| crystal | symmetry | case | theory | remark | result |
|---|---|---|---|---|---|
| the reaction SiH2OC(CH3)(CHC(CH3)(O))* → SiHOC(CH3)(CHC(CH3)(O))* + H* on Mo(110) | - | - | harmonic transition-state theory on r²SCAN+rVV10//rev-vdW-DF2 | the same calculation in rev-vdW-DF2 missed its lab check on barriers | 200 °C forward rate constant, log10(k/s⁻¹) 13.0; 300 °C forward rate constant, log10(k/s⁻¹) 13.1; 400 °C forward rate constant, log10(k/s⁻¹) 13.1; log10 of the site-normalized backward rate constant in s⁻¹ at unit coverages, 300 °C 10.4 |
| the gas-phase ligand exchange NbBr5 + SiH3N(CH3)2 → Nb(N(CH3)2)Br4 + SiH3Br | - | - | ωB97M-V//ωB97X-D3(BJ) | - | Eckart tunneling correction factor for the highest transition state at 100 °C 1; Eckart tunneling correction factor for the highest transition state at 200 °C 1; Eckart tunneling correction factor for the highest transition state at 300 °C 1; Eckart tunneling correction factor for the highest transition state at 400 °C 1 |
| ZB InAs | - | C_As center, charge -1 | PBEsol (partly with r²SCAN force constants) + T-matrix | not checked against measurements; the defect's scattering is probably a little low; a weak resonance can come from the cell's size; the host's gap nearly or wholly closes in this functional | phonon frequency at the scattering resonance 2.4 THz |
| amorphous In-Ga-Zn-O (In:Ga:Zn = 1:4:1) | - | Ga atom (bonded to 4 O; 3.90 Å from the defect) at interstitial H (charge -1; as H on metal; nearest metals Ga at 1.5 Å, Zn at 1.7 Å, Ga at 2.9 Å, Ga at 3.3 Å and Ga at 3.4 Å) | r²SCAN | not checked against measurements; a learned potential made the glass; usually not the lowest form at this charge; without the cell's charged background, about 0.2 eV higher per unit of positive charge; with the core hole its sign may differ | initial-state Ga 1s core-level shift (CLS) from the mean Ga binding energy in the defect-free film 0.20 eV; initial-state Ga 1s core-level binding energy shift relative to the same atom in the defect-free structure 0.05 eV |
| the first intermediate in the aqueous oxidation of the Si-Ge bond of SiH2(OH)-Ge(SiH3)3 (a cluster model of SiGe) by H2O2 | - | 3 further explicit waters, etchant at 1 mol/L, multistep oxidation; at this point: adduct | ωB97M-V/SMD//B3LYP-D4 | - | Wiberg index of the scissile Si–Ge bond to the leaving group 0.84; IAO charge on the central Si atom 0.98 e; IAO-derived partial atomic charge on the Ge being displaced -0.35 e |
| aqueous cleavage of the Si-O bond of C8H24O4Si4 (SMILES C[Si]1(C)O[Si](C)(C)O[Si:1](C)(C)[O:2][Si](C)(C)O1, between its mapped atoms) by OH⁻ | - | 3 further explicit waters, etchant at 1 mol/L, associative path | ωB97M-V/SMD//B3LYP-D4 | this method missed its lab check | contribution of the gas-phase electronic energy to Δ‡G at T = 25 °C -55.0 kJ mol⁻¹; implicit-solvent correction to the activation free energy at 25 °C 58.5 kJ mol⁻¹; ΔZPE term of the free-energy barrier ΔG‡ at 25 °C 17.0 kJ mol⁻¹; finite-temperature enthalpy correction to the Gibbs free energy barrier (without ZPVE) at 25 °C -4.3 kJ mol⁻¹; entropy term (-TΔS) of the free energy barrier at 25 °C 66.8 kJ mol⁻¹ |
| atomic O adsorbed on hydroxylated α-Al2O3(0001), with 5.1 terminal OH and 5.1 bridging OH per nm² | - | coverage 0.73 per nm² | r²SCAN+rVV10 | a bond of the surface opens | net Bader charge of the adsorbate -0.98 e; ΔE_vac on adsorption -0.49 eV; absolute value of the Hirshfeld magnetic moment on the adsorbate 0.00 μ_B |
| octafluorocyclobutane adsorbed on amorphous SiO2 with 4.1 OH per nm² | - | coverage 0.69 per nm², intact | r²SCAN+rVV10 | one small patch, and a learned potential made the glass; the surface is metastable, as it has a lower form | distortion energy of the surface on adsorption 0.02 eV; energy cost of distorting the adsorbate from its free geometry to its adsorbed geometry 0.01 eV; ΔE_int of the deformed adsorbate and slab -0.65 eV; nonlocal dispersion component of E_ads -0.41 eV |
| LaCu4P3 | P4/nmm, no. 129 | r2SCAN structure | r²SCAN+SOC + Boltzmann transport with a constant mean free path | the same calculation in r2SCAN missed its lab check | apparent carrier concentration from the magnitude of the mean Hall coefficient at 295 K 0.538 ×10²² cm⁻³; Hall mobility per nanometre of carrier mean free path (T = 295 K) 3.45 cm² V⁻¹ s⁻¹ |
| the aqueous cleavage of the Si-N bond of Si(NH2)2F-NHSiH3 (a cluster model of silicon nitride) by acid hydrolysis with H3O⁺ | - | 2 further explicit waters, etchant at 1 mol/L, associative path | ωB97M-V/SMD//B3LYP-D4 | this method missed its lab check | electronic energy of the adduct (third intermediate) referenced to the infinitely separated reactants -142.9 kJ mol⁻¹; electronic energy of the fourth transition state relative to the separated reactants (2 H transfers) -112.7 kJ/mol; relative electronic energy of intermediate 4 (adduct, separated reactants = 0) -194.7 kJ mol⁻¹; electronic energy of the 5th TS (Si-N bond breaks) minus the sum of the electronic energies of the isolated reactants -161.1 kJ mol⁻¹; electronic energy of the product complex relative to the isolated reactants -188.9 kJ mol⁻¹ |
| clean RuAl(110) surface | - | N atom (bonded to 2 C and Si, and to Ru of the surface) of intact adsorbed SiH3(NMe2), coverage 1.00 per nm² | RPBE ΔSCF on r²SCAN+rVV10 geometries | its lab check passed, but had no case like this; at best metastable, as a reacted form is lower | nitrogen 1s electron binding energy below the Fermi level after calibration against a single experimental peak 399.56 eV |
| vacant O site in amorphous In–Ga–Zn oxide (In:Ga:Zn = 1:3:2) | - | - | HSE06 | a learned potential made the glass; not checked against measurements; the RPA puts such levels lower in energy | σ[ε(+2/0)] over samples, each charge at its lowest-energy site 0.20 eV |
| hydroxylated anatase TiO2(001) with 4.7 terminal OH/nm² | - | reaction O-Ti(NMe2)3* + H2O → O-Ti(NMe2)2(OH)* + HNMe2 (co-reactant's ligand exchange; following O-H* + Ti(NMe2)4 → O-Ti(NMe2)3* + HNMe2; the grafted Ti is bonded to one O of the surface), 1.28 nm² cell | transition-state theory on r²SCAN+rVV10 | this method missed its lab check on barriers; a barrierless path may exist; a higher saddle may lie on the way; a lower path may exist | log10 of the reaction rate per free site in s⁻¹ from the gas at 1 Torr and 100 °C 1.6; log10 of the reaction rate per free site in s⁻¹ from the gas at 1 Torr and 200 °C 1.7; log10 of the reaction rate per free site in s⁻¹ from the gas at 1 Torr and 300 °C 1.8; log10 of the reaction rate per free site in s⁻¹ from the gas at 1 Torr and 400 °C 1.9; base-10 logarithm of the rate constant (s⁻¹) at 100 °C, with the adsorbed state as the initial state 3.6; base-10 logarithm of the rate constant (s⁻¹) at 200 °C, with the adsorbed state as the initial state 5.5 |
| wurtzite ZnO | P63mc | N on O's site next to a vacancy of Zn, charge 0, spin 1/2, about C1 symmetry, nucleus: Zn with 4 O at 1.94 to 2.06 Å, 2.89 Å from the atom with the most spin | r²SCAN on HSE06 geometries | this charge is never the stable one | quadrupole coupling constant of ⁶⁷Zn 20.3 MHz; Voronoi spin population of the atom 0.005 electrons |
| amorphous In-Ga-Zn-O (In:Ga:Zn = 1:1:4) | - | Zn atom (bonded to 4 O; 3.88 Å from the defect) at an O vacancy (charge +2; the missing O was bonded to 2 In and 2 Zn; nearest metals Zn at 2.4 Å, In at 2.4 Å, In at 2.4 Å, Zn at 2.9 Å and Zn at 3.4 Å) | r²SCAN | not checked against measurements; a learned potential made the glass; without the cell's charged background, about 0.2 eV higher per unit of positive charge; with the core hole its sign may differ | initial-state Zn 1s core-level shift (CLS) from the mean Zn binding energy in the defect-free film 0.30 eV; initial-state Zn 1s core-level binding energy shift relative to the same atom in the defect-free structure 0.19 eV |
| CH3C(CH2)OH* dissociation to CH3C(CH)OH* + H* at the (111) surface of nickel | - | - | RPBE//rev-vdW-DF2 | - | transition-state energy relative to the adsorbed reactant 0.67 eV; E_TS relative to the gas-phase reactant 0.74 eV |
| gaseous In(MeCp) | - | name: (methylcyclopentadienyl)indium | ωB97M-V//ωB97X-D3(BJ) | - | C(2p) character of the hole left by vertical ionisation 87 %; In(5p) character of the hole left by vertical ionisation 6 %; H(1s) character of the hole left by vertical ionisation 4 %; r_rms of the orbital vacated on vertical ionisation 1.9 Å |
| aqueous cleavage of the Zn-O bond of Zn(OH)(H2O)2-OIn(OH)2(H2O) (a cluster model of an oxide of In, Ga, Zn or Sn, such as IGZO or ITO) by oxalic acid | - | 3 further explicit waters, etchant at 1 mol/L, a path on which the metal first binds the new group | LC-ωPBE-D3(BJ)/SMD//B3LYP-D4 | this method missed its lab check; the vibrations don't confirm a saddle; includes the metal's uptake of water; the metal may hold too few waters; forms with a further bridge, which can be much lower, were left out | ΔG_TS2 relative to the free reactants (Zn-O bond forming, T = 25 °C) -65.7 kJ mol⁻¹ |
| gas-phase protolysis Ta((CH3)3CN)(N(CH3)2)3 + HCl → Ta((CH3)3CN)(N(CH3)2)2Cl + HN(CH3)2 | - | - | ωB97X-D3(BJ) | - | r_Ta–Cl (new bond in product 1) 2.35 Å; BO_Mayer(Ta–Cl) of the new bond in product 1 1.00; Hirshfeld charge of Ta in the first product 0.64 e; d(H–N) of the new bond in the second product 1.01 Å; Mayer bond order of the second product's new hydrogen–nitrogen bond 0.98 |
| a-InGaZnO4 (cooling rate 3 K/ps) | - | In atom (neighbours O at 2.12, 2.13, 2.16, 2.18 and 2.23 Å; nearest metal Zn at 2.90 Å; 4.95 Å from the defect) at an O vacancy (charge +1; the missing O was bonded to 1 In, 1 Ga and 1 Zn; nearest metals Ga at 1.9 Å, In at 2.1 Å, Zn at 2.2 Å, Ga at 3.6 Å and Ga at 3.7 Å) | r²SCAN | not checked against measurements; a learned potential made the glass; this method's Ga and In couplings were 30 to 70% too small in two measured radicals; the isotropic part lacks core polarization; this form is never the stable one in HSE06 | isotropic hyperfine parameter a for In-115 122 MHz; principal hyperfine parameter A_ii of ¹¹⁵In (smallest in magnitude) 119 MHz; intermediate-magnitude principal value of the ¹¹⁵In hyperfine tensor 120 MHz; principal value of A(¹¹⁵In) with the largest magnitude 127 MHz |
| amorphous In-Ga-Zn-O (In:Ga:Zn = 10:1:1) | - | O atom (bonded to 4 In; 3.18 Å from the defect) at interstitial H (charge -1; as a hydroxyl; nearest metals In at 2.4 Å, In at 2.5 Å, In at 2.6 Å, In at 2.9 Å and In at 3.1 Å) | r²SCAN | such values missed their lab check; a learned potential made the glass; it may ionize in a larger cell; metals trap two of the electrons, and in HSE06 such forms are almost never as stable as charge +1 | oxygen-17 quadrupolar coupling C_Q 2.34 MHz; asymmetry parameter η of the electric field gradient tensor 0.26 |
| AlSb | F-43m | Si on Al's site, charge +1, no free-carrier scattering, 1e20 defects/cm³ | PBEsol (partly with r²SCAN force constants) + T-matrix and Boltzmann transport | the same calculation in r2SCAN missed its lab check on dopants that give free carriers; the defect's scattering is probably a little low | phonon thermal conductivity at 300 K with defect-induced force-constant changes but no mass difference 34.6 W/mK |
| hydrogenated amorphous silicon carbonitride (SiCN:H) with 39% H (modelled as Si36N22C28H54) | - | one triplet O2 molecule, at one cell's lowest site, centred 2.31 Å from the nearest atom of the undisturbed glass, closest contact O to H 2.39 Å, at rest | r²SCAN+rVV10 | the glass is a bond-switching model; the search can miss sites where the gas takes an electron or reacts | highest harmonic frequency from the guest-only partial Hessian 1610 1/cm; 2nd highest harmonic frequency of the guest (host atoms fixed) 140 1/cm; harmonic wavenumber ν̃ of the 3rd highest guest mode in a rigid glass matrix 120 1/cm; rigid-host harmonic frequency ω of guest mode 4 (in descending order of frequency) 80 1/cm; rigid-host harmonic frequency ω of guest mode 5 (in descending order of frequency) 60 1/cm; rigid-host harmonic frequency ω of guest mode 6 (in descending order of frequency) 50 1/cm |
| NH2/NH-terminated amorphous Si3N4 (4.3 NH2/nm², 4.3 NH/nm²) | - | bis(acetylacetonato)dioxomolybdenum adsorbed on a full inhibitor layer of acetylacetone (enol) (bound by Hacac + NH2* → C5H7O2* + NH3; 3.4 per nm²), less one molecule per cell,, 1.16 nm² cell | transition-state theory on optB88-vdW//r²SCAN+rVV10 | not checked against measurements; crowded by its periodic images; one patch of a glass that a learned potential made; the slab has a lower form; with estimated vibrations | activation energy for molecular desorption from the Arrhenius equation at 250 °C 1.24 eV; log10[k_des,mol (s⁻¹)] at 150 °C 3.8; log10[k_des,mol (s⁻¹)] at 250 °C 6.7; log10[k_des,mol (s⁻¹)] at 350 °C 8.6 |
| LuAuAl | P-62m, no. 189 | r2SCAN structure | LAK | - | resistivity–mean free path product for transport along a, constant-λ approximation 21.0 ×10⁻¹⁶ Ω m²; ρ₀λ product along c (constant mean free path approximation) 10.8 ×10⁻¹⁶ Ω m²; resistivity times electron mean free path (same λ for all states, from the directional mean of the conductivity) 16.0 ×10⁻¹⁶ Ω m² |
| amorphous In-Ga-Zn-O (In:Ga:Zn = 2:1:1) | - | O atom (neighbours Ga at 1.80 Å (which has 4 O), Zn at 1.88 Å (4 O), In at 2.17 Å (6 O)), defect-free, quenched sample 3, 1 eV broadening, energy scale calibrated to ZnO's measured peak | LAK with a full core hole on r²SCAN geometries | not checked against measurements; a learned potential made the glass | O K-edge absorption cross section at the 1st of 3 peaks 0.78 Mb; maximum cross-section σ_max of O K-edge absorption peak 2 of 3 0.86 Mb; O K-edge XANES peak cross-section (peak 3 of 3) 0.80 Mb |
| slab model of the tetragonal Hf0.5Zr0.5O2 (110) surface (P42/nmc, free-standing, 8 cation layers) | - | indexed on a 3.6 × 3.6 × 5.2 Å cell, Hf and Zr in alternate planes, bare | one-shot HSE06 on r²SCAN+rVV10 orbitals and geometries | this method missed its lab check; it may have no barrier to the lower form; only metastable; the k-mesh can miss a band edge | IE from the bulk valence band edge (two-face mean) 8.70 eV |
| AlN (wurtzite) | - | (0001) film at -1% biaxial strain, single domain | r²SCAN | not checked against measurements | e33 piezoelectric coefficient 1.29 C m⁻²; e31 piezoelectric coefficient -0.64 C m⁻²; e15 piezoelectric coefficient -0.37 C m⁻²; e31,eff of a substrate-clamped thin film -0.97 C m⁻² |
| InF3(01-12) | - | reaction In* + 3 F* + H2(g) → In vacancy + InHF2(g) + HF(g) at a top In atom (originally bonded to 6 F), 1.17 nm² cell | RPBE//r²SCAN+rVV10 | r2SCAN+rVV10 missed its lab check on which materials etch | ΔE_rxn per atom removed (overall reaction) 3.37 eV |
| gas-phase reaction TeClBr → TeCl + Br | - | - | a collision-limit estimate on ωB97M-V//PBE0-D3(BJ) | not checked against measurements; spin-orbit coupling is treated only roughly | log10(k∞,max/s⁻¹) at 200 °C -5.7; log10(k∞,max/s⁻¹) at 300 °C -2.0; log10(k∞,max/s⁻¹) at 400 °C 0.5 |
| gas-phase reaction GaH2(NHtBu) → GaH2(NH2) + Me2C=CH2 | - | - | PBE0-D3(BJ) | not checked against measurements | single-step barrier height in enthalpy at 298 K 293.9 kJ mol⁻¹; one-step activation entropy at 298 K and 1 bar 9 J/(mol K) |
| isolated Se atom on unsupported monolayer WS2 (1H phase) with one upper-surface S vacancy | - | - | HSE06-D3(BJ) on r²SCAN+rVV10 geometries | r2SCAN+rVV10 missed the one such barrier measured; bonds of the sheet break open; the guest pulls one of the sheet's atoms from its place; partly strain, at r2SCAN+rVV10's lattice constant | transition-state energy for permeation relative to the free atom 2.77 eV |